## rhombohedral Ag1 Ba3 S6 U1 in No. 167
r2SCAN+rVV10 results
m_n* parallel to the (001) plane: 2.9 m₀
m_e*[001]: 2.6 m₀